{"formula": "amorphous In-Ga-O with In:Ga = 1:2", "case": "Ga atom (bonded to 5 O at 1.84 to 2.02 Å), defect-free, quenched sample 5", "xc": "HSE06 on r2SCAN geometries", "remark": "such values missed their lab check; a learned potential made the glass", "⁷¹Ga quadrupole coupling C_Q (eQV_zz/h) [MHz]": -9.5}
{"formula": "non-crystalline In–Ga–Zn oxide with [In]:[Ga]:[Zn] = 1:4:1", "case": "Ga atom (bonded to 5 O at 1.83 to 2.18 Å), defect-free, quenched sample 7", "xc": "HSE06 on r2SCAN geometries", "remark": "such values missed their lab check; a learned potential made the glass", "⁷¹Ga quadrupole coupling C_Q (eQV_zz/h) [MHz]": -33.2}
{"formula": "amorphous In-Ga-O with In:Ga = 1:5", "case": "Ga atom (bonded to 5 O; 3.49 Å from the defect) at an O vacancy holding one H (charge +1; as H on metal; the missing O was bonded to 1 In and 2 Ga; nearest metals Ga at 1.9 Å, Ga at 2.1 Å, In at 2.2 Å, Ga at 3.6 Å and Ga at 3.6 Å)", "xc": "LAK on r2SCAN geometries", "remark": "such values missed their lab check; a learned potential made the glass", "⁷¹Ga quadrupole coupling C_Q (eQV_zz/h) [MHz]": 18.4}
{"formula": "amorphous Ga-Zn oxide (Ga:Zn = 5:1)", "case": "Ga atom (bonded to 4 O; 2.47 Å from the defect) at interstitial H (charge -1; as a hydroxyl; nearest metals Ga at 2.4 Å, Ga at 2.5 Å, Ga at 2.6 Å, Ga at 2.6 Å and Ga at 2.9 Å)", "xc": "r2SCAN", "remark": "such values missed their lab check; a learned potential made the glass; metals trap two of the electrons; includes a lasting rearrangement of the glass", "⁷¹Ga quadrupole coupling C_Q (eQV_zz/h) [MHz]": -30.5, "η_Q": 0.40}